1. NiAl intermetallic (space group Pm3̄m), freestanding 1.82-nm-thick (110)-oriented thin film, 9 atomic layers, 300 K, current along [001]: r²SCAN (remark: not checked against measurements) ballistic Landauer conductance per width 22.9 G₀/nm, ballistic electrical conductance divided by cross-section area 0.976 ×10¹⁵ S/m², ballistic conductance per area normalized to the bulk value 0.988, σ/σ_bulk (same constant τ) 0.828
2. one sulfur atom incorporated on the molybdenum sublattice of Mo₃Si at 1.5 Å below the silicon-terminated (110) face, S relaxes off the site: r2SCAN+rVV10 on rescaled rev-vdW-DF2 geometries (remark: the same calculation in rev-vdW-DF2 missed its lab check on pure metals) reaction energy for substituting S for Mo, consuming H₂S(g) and releasing H₂(g) and Mo(s) 0.63 eV, segregation energy relative to the equivalent site 4.1 Å below the surface (negative if this site is favored) -1.32 eV